{"formula": "isolated Mo adatom on Al(111) with 25% In in the top layer", "xc": "r2SCAN+rVV10", "remark": "functionals disagree on its spin; the added element's arrangement is assumed", "closest Al separation at the diffusion saddle point (lowest-barrier hop) [angstrom]": 2.35, "hTS of the easiest hop (zero at the clean surface's outermost atom) [angstrom]": 0.45, "adatom local spin magnetic moment, magnitude, by Hirshfeld analysis at the saddle of the minimum-barrier hop [Bohr magnetons]": 1.68}